Computed values

HSE12s gives RhNi2Cu2Al5 (space group P4mm) (+0.5% biaxial strain in the (001) plane) a mean density of states in a window of roughly ±0.2 eV centred on EF of 0.255 states/eV per atom.
rVV10 predicts that C8H6BrN3O2 (space group P-1) (at 1 GPa) has a softest optical mode frequency at q = 0 (negative if unstable) of 48.56 1/cm.
GGA-PBEsol gives MgSnBi2 (space group I-42d) (at 6 GPa) a volume of 32.6 Å³ per atom.
PBEsol+DMFT gives Sc2IrCoGa4 (space group Amm2, #38) a largest long-lived d-shell local moment in the paramagnetic state of 0.209 μ_B, a highest instantaneous on-site magnetic moment of the d electrons of 1.406 μ_B and a quasiparticle mass enhancement of 1.137.
HSE06+D3 predicts that C4H12Al2B12Cl12 (space group P21/c, #14) (under an applied pressure of 2 GPa) has a calculated Eg of 4.42 eV.
HSE predicts that YAlSi2 (space group P-3m1, #164) has a formation energy per atom of -0.49 eV atom⁻¹.
r²SCAN predicts that ZrNiSi3 (space group Cmmm, #65) (under an applied pressure of 12 GPa) has a mean density of states in a window of roughly ±0.2 eV centred on EF of 0.192 states/eV per atom.
PET-OMat-S (machine-learned potential) predicts that Mg3ScTe4 (space group Cmmm, #65) has a bulk modulus K of 46 GPa.
GGA-PBEsol gives PbZn7O8 (space group P3m1, #156) (biaxially strained by +3% in the (0001) plane) a hole effective mass (harmonic mean over directions) of 1.691 m_0, an E_strained − E_unstrained of 12.27 meV atom⁻¹ and an average in-plane normal stress (+ tensile, − compressive) of 5.227 GPa.
MGGAC gives In2Hf2O7 (space group C2/m, #12) a calculated Eg^dir of 3.547 eV.
HSE predicts that Mg8Pt4Pd2ZnCu (space group P2/m, #10) has a formation energy per atom of -0.75 eV atom⁻¹.
DFT-LDA gives Co4PtFe (space group Pmm2, #25) a net magnetic moment μ of 1.52 Bohr magnetons per atom.